1. bare, unpassivated (10-10) AlN, surface Al atom (bonded to 3 N, and to N of the adsorbate; level with the adsorbate-free surface's top heavy atom; one of 2 alike) beside the adsorbed product of the step N2H4 → NHNH2* + H* (N2H4 dissociates at a bond to H), 1.08 nm⁻² coverage: PBEsol ΔSCF on r2SCAN+rVV10 geometries (remark: its lab check passed, but had no case like this; the product may have lower forms) core-level Al 2p3/2 binding-energy shift (relative to the substrate's own line) 0.28 eV
2. hydroxylated α-Al2O3 (0001) facet with bridge-bonded OH at a surface concentration of 15.3/nm², Al atom (in C6H14AlO2; bonded to 2 O, and to 3 O of the surface) of the adsorbed product of the step O-H* + Al(OiPr)3 → O-Al(OiPr)2* + iPrOH, 0.73 nm⁻² coverage: r2SCAN ΔSCF on r2SCAN+rVV10 geometries (remark: its lab check passed, but had no case like this; the product may have lower forms) core-level Al 2p3/2 binding-energy shift (relative to the substrate's own line) 0.37 eV, initial-state part of the Al 2p3/2 shift (relative to the substrate's own line) 0.09 eV, final-state (screening) part of the Al 2p3/2 shift (relative to the substrate's own line) 0.28 eV
3. pristine cobalt (0001) substrate, Al atom (in C2H6Al; bonded to 2 C, and to 3 Co of the surface) of the adsorbed product of the step AlMe3 → AlMe2* + Me*, 1.19 nm⁻² coverage: PBEsol ΔSCF on r2SCAN+rVV10 geometries (remark: not checked against measurements; the product may have lower forms) core-level Al 2p3/2 binding-energy shift (relative to Al bonded to 3 C in gaseous AlMe3, after adding the adsorbate-free surface's work function) -1.99 eV
4. SiO2(101) (α-cristobalite, single SiOH: 4.9 nm⁻²), Al atom (bonded to 3 N, and to O of the surface) of intact adsorbed Al(NEt2)3, 0.61 nm⁻² coverage: PBEsol ΔSCF on r2SCAN+rVV10 geometries (remark: not checked against measurements; at best metastable, as a reacted form is lower) core-level Al 2p3/2 binding-energy shift (relative to Al bonded to 3 N in gaseous Al(NEt2)3) 0.52 eV
5. fluorinated (-111) surface of monoclinic HfO2 with 18.3 F atoms per nm², Al atom (bonded to O and 2 C, and to F of the surface) of intact adsorbed AlMe2(OiPr), 0.76 nm⁻² coverage: r2SCAN ΔSCF on r2SCAN+rVV10 geometries (remark: not checked against measurements; the surface is metastable, as it has a lower form; a bond of the surface opens) core-level Al 2p3/2 binding-energy shift (relative to Al bonded to O and 2 C in gaseous AlMe2(OiPr)) 0.86 eV, initial-state part of the Al 2p3/2 shift (relative to Al bonded to O and 2 C in gaseous AlMe2(OiPr)) 1.79 eV, final-state (screening) part of the Al 2p3/2 shift (relative to Al bonded to O and 2 C in gaseous AlMe2(OiPr)) -0.93 eV